Ni2ZnSi2 [C2/m] by WC -> N(E) within ~0.2 eV of EF 0.319 states/eV per atom
tetragonal CuAgGaBO4 [No. 82], on the lattice of NaAgGaBO4 by vdW-DF-cx -> N(E) within ~0.2 eV of EF 0.521 states/eV per atom
Ru2CoSi [F-43m] by optPBE-vdW -> N(E) within ~0.2 eV of EF 1.410 states/eV per atom, mean Fermi speed 2.072 10⁵ m/s, spin polarization near the Fermi level -10.37 %, largest local spin magnetic moment μ_spin 1.384 Bohr magnetons
orthorhombic Hf3Ti2In3 [No. 71], +3.6% shear strain between [001] and [100] by GGA-PBEsol -> N(E) within ~0.2 eV of EF 0.814 states/eV per atom, E_strained − E_unstrained 6.099 meV atom⁻¹, σ_shear 2.730 GPa
tetragonal TiIr4Al3 [No. 123] by GGA-PBEsol -> N(E) within ~0.2 eV of EF 0.203 states/eV per atom
monoclinic Hf2NiSi2 [No. 12], -2.4% biaxial strain in the (001) plane by HSE12s -> N(E) within ~0.2 eV of EF 0.390 states/eV per atom, E_strained − E_unstrained 19.33 meV atom⁻¹, mean biaxial stress (tension positive) -8.769 GPa
trigonal Co2Si3 [No. 164] by GAM -> N(E) within ~0.2 eV of EF 0.335 states/eV per atom
LuCoGa5 [P4/mmm], -1.6% uniaxial strain along [110] by r²SCAN -> N(E) within ~0.2 eV of EF 0.252 states/eV per atom, E_strained − E_unstrained 1.890 meV atom⁻¹, uniaxial normal stress (compression negative) -2.318 GPa
tetragonal WPdNi6 [No. 123] by PBEsol+SOC -> N(E) within ~0.2 eV of EF 0.858 states/eV per atom
cubic Ir7Sn [No. 225], on the lattice of Pt7Sn by WC -> N(E) within ~0.2 eV of EF 0.923 states/eV per atom
monoclinic ScAsS2 [No. 15] by OFR2 -> N(E) within ~0.2 eV of EF 0.215 states/eV per atom
monoclinic Ta2Nb4FeIr [No. 6], on the lattice of Ta2V4FeIr by HSE -> N(E) within ~0.2 eV of EF 0.363 states/eV per atom